DFT results

crystal & space group & system & functional & distance from the K atom to its nearest neighbour, Al (charge +1) [Å] \\
\hline
zinc-blende AlAs & F-43m & interstitial K & DD-RSH-CAM & 2.70 \\